DFT results

Task: estimate the HSE06 result for the (100) surface of Ta3WMo2 (space group Cmmm) (4.6 Å film).
Answer: electronic DOS in a window of about ±0.2 eV centered on the Fermi energy 0.998 states/eV per atom

Task: estimate the PBEsol result for Mg substituting for Ga in D03 Fe3Ga (space group Fm-3m) (1 in 8).
Answer: electronic DOS in a window of about ±0.4 eV centered on the Fermi energy 1.018 states/eV per atom, DOS spin polarization near EF -25.64 %, total magnetic moment per cell 47.86 Bohr magnetons and maximum spin magnetic moment on a single atom 2.393 Bohr magnetons

Q: What does r2SCAN+D3(BJ) give for PuBr3-type NdBr3 (remark: doubtful: differences from other cells or methods may come from unequal k-meshes, smearings or other settings)?
A: The hole effective mass (harmonic mean over directions) is 0.727 mₑ.

Task: estimate the PBEsol result for a neutral Se self-interstitial (Se_i) in Y8PSe4S3 (space group R-3m) (32-atom cell).
Answer: electronic DOS in a window of about ±0.4 eV centered on the Fermi energy 0.355 states/eV per atom

Q: What does rigid-ion Morse (force field) give for Zn2SnGeO6 (space group R3)?
A: The transverse sound velocity vt of the polycrystalline aggregate is 4.002 km/s and the Debye characteristic temperature from elastic data is 611.8 K.

Task: estimate the r2SCAN result for In2IrLa (010) (space group Cmcm) (15.3 Å film).
Answer: average nearest-neighbor distance 2.850 Å, film thickness t from the outermost nuclear positions 13.68 Å and closest atom–atom distance 2.771 Å

Task: estimate the r2SCAN result for a neutral N vacancy (next to 6 Zr) in HfZr3N2 (space group P-3m1) (36-atom cell).
Answer: average outward breathing displacement of the defect's nearest neighbours 0.064 Å and largest displacement of a host atom 0.064 Å

Task: estimate the PBEsol result for SnRh4Sc5 (space group P4/mmm).
Answer: electronic DOS in a window of about ±0.4 eV centered on the Fermi energy 0.458 states/eV per atom